{"formula": "HfSi₂ (hafnium disilicide)", "sg": "Fddd", "case": "(111) face", "xc": "r2SCAN", "surface energy per unit area [J m-2]": 1.4}
{"formula": "Li₂MgSnTe₄(112) surface", "sg": "I-4", "xc": "r²SCAN+rVV10", "surface energy per unit area [J m-2]": 0.5}
{"formula": "CuHf(102) surface", "sg": "P4/nmm", "xc": "r²SCAN+D4", "surface energy per unit area [J m-2]": 2.1}
{"formula": "Y2SnSbTe3", "sg": "R3m", "case": "(0001) surface", "xc": "r²SCAN+rVV10", "surface energy per unit area [J m-2]": 0.1}
{"formula": "F₈SSi(10-11) surface", "sg": "R3m", "xc": "r²SCAN+rVV10", "surface energy per unit area [J m-2]": 0.2}
{"formula": "GeHgS₄Zn(102) surface", "sg": "I-4", "xc": "r2SCAN", "surface energy per unit area [J m-2]": 0.5}
{"formula": "CMn₂Os₃(0001) surface", "sg": "P-6m2", "xc": "r2SCAN", "surface energy per unit area [J m-2]": 3.1}
{"formula": "AcAl₂LaO₆(201) surface", "sg": "P4/mmm", "xc": "r2SCAN", "surface energy per unit area [J m-2]": 1.6}